First-principles data

Within r²SCAN+rVV10, from the Fermi surface, Bi4S5 (space group I4/m) is found to have a mean plasma frequency of 4.69 eV.

lithium gallate (LiGaO2) (space group Pmc2_1) was studied in a calculation of effective masses (r²SCAN on HSE06's structure, without spin-orbit coupling), where its holes' distance to the next band at their edge equals 0.04 eV.

Ca2Ru2O7 (space group Ima2) was studied in DFT (r2SCAN) (remark: without LO-TO splitting), where its highest zone-center phonon equals 820 cm-1.

Within DFT (r2SCAN), ordered HgAs1.5P0.5 (space group P2_1) (temperature: 600, carriers: holes, doping: 19) is found to have a mobility of holes at 600 K by AMSET along the second-best axis of 24 cm²/(V s), a share of polar phonons in the pure crystal's scattering of holes at 600 K of 89 %, a rate at which polar phonons scatter holes in the pure crystal at 600 K of 94.1 per ps, a mobility with 10¹⁹ holes per cm³ at 600 K by AMSET of 24 cm²/(V s), a conductivity with 10¹⁹ holes per cm³ at 600 K by AMSET of 39 S/cm and a peak power factor with holes at 600 K by AMSET along the best axis of 33.9 μW/(cm K²).

Hf3GaN (space group Cmcm) was studied in DFT (PBEsol), where its bulk modulus equals 170 GPa.

Within DFT (r2SCAN), Bi2SeS2 (space group R-3m) is found to have a shear modulus of 14 GPa and a Young's modulus of 36 GPa.

Ac2Ti2O7 (space group Pnma) was studied in Meep, on r²SCAN with the gap of HSE06, where its wire-grid extinction ratio at 193 nm equals 55.6 dB and its wire-grid transmittance at 193 nm equals 27 %.

LiNbMoO6 (space group Pbcn) was studied in r²SCANh, where its volume equals 11.3 Å³/atom.

AlGe2P (space group R3m) (temperature: 300, grain: 20) was studied in Boltzmann equation in PET-MAD, on a structure that the potential relaxed and DFT didn't, where its mean lattice thermal conductivity at 300 K by the Boltzmann equation in a learned potential equals 42.81 W/(m K), its lattice thermal conductivity in its best direction at 300 K by the Boltzmann equation in a learned potential equals 46.77 W/(m K), its lattice thermal conductivity in its worst direction at 300 K by the Boltzmann equation in a learned potential equals 34.91 W/(m K), its ratio of the best direction's lattice thermal conductivity to the worst's at 300 K by the Boltzmann equation in a learned potential equals 1.34, its mean lattice thermal conductivity with one isotope of each element at 300 K by the Boltzmann equation in a learned potential equals 46.90 W/(m K) and its mean width of the phonons, as a share of their frequency, at 300 K by the Boltzmann equation in a learned potential equals 0.39 %.

Within DFT (r2SCAN), LiNi3Zn2 (space group P-3m1) is found to have a magnetic moment of 0.00 μB/atom.

Within the bands' velocities (r²SCAN, with PBEsol's spin-orbit correction), TaMoCN (space group Pmm2) (spin-orbit: if heavy) is found to have a plasma energy in r2SCAN, with any correction for spin-orbit coupling of 1.95 eV.

Within DFT (r2SCAN), barium tetraborate (BaB4O7) (space group P2_12_12) is found to have a shear modulus of 128 GPa and a Young's modulus of 306 GPa.

Within DFT (r2SCAN), SrCaCo2N2 (space group P4/mmm) is found to have a density of 4.65 g/cm³, an energy above competing phases of 34 meV/atom and a cohesive energy of 4.44 eV/atom.

Within Boltzmann equation in the hybrid HSE06, Mg2SnSe4 (space group Cmmm) (temperature: 300) is found to have a mean lattice thermal conductivity at 300 K by the Boltzmann equation in HSE06 of 2.63 W/(m K), a lattice thermal conductivity in its worst direction at 300 K by the Boltzmann equation in HSE06 of 1.77 W/(m K), a ratio of the best direction's lattice thermal conductivity to the worst's at 300 K by the Boltzmann equation in HSE06 of 2.37, a mean width of the phonons, as a share of their frequency, at 300 K by the Boltzmann equation in HSE06 of 3.38 % and a share of the lattice thermal conductivity that is tunnelling between modes at 300 K by the Boltzmann equation in HSE06 of 7.52 %.

The (210) surface plane of TiFeSb (space group F-43m) was studied in DFT (r2SCAN), where its work function equals 3.90 eV.

pyrochlore Dy2V2O7 was studied in r²SCAN+U, where its shear modulus equals 100 GPa and its Young's modulus equals 259 GPa.

AcHg2 (space group Imma) was studied in DFT (PBEsol), where its magnetic moment equals 0.00 μB/atom.

Experimentally, AlN (P63mc) has a refractive index of 2.15 (infrared). Within r²SCAN, of the electrons alone, at long wavelengths, zinc-blende aluminum nitride is found to have a birefringence of 0.000 and a refractive index of 2.063.

ZrSnSi2Se6 (space group R3) was studied in hybrid DFT (HSE06), where its theoretical band gap equals 1.65 eV.

In experiments on Be2SiO4 (phenacite, R-3), the density is 2.96 g/cm³ (from X-ray cell). Within DFT (r2SCAN), beryllium silicate (Be2SiO4) (space group I-42d) is found to have a density of 3.22 g/cm³, an energy above competing phases of 75 meV/atom and a cohesive energy of 6.31 eV/atom.

TiNbB4 (space group Cmcm) was studied in DFT (r2SCAN), where its volume equals 8.9 Å³/atom.

Hf2ON2 (space group P1) was studied in DD-r²SCANH with spin-orbit coupling, where its excess of the least direct gap over the band gap by DD-r2SCANH equals 0.18 eV.

Within DFT (r2SCAN), CsAsO3 (space group Cmce) is found to have a volume of 22.7 Å³/atom.

Within DFT (r2SCAN), ScZrNb4Cu3 (space group Fmmm) is found to have a volume of 17.0 Å³/atom.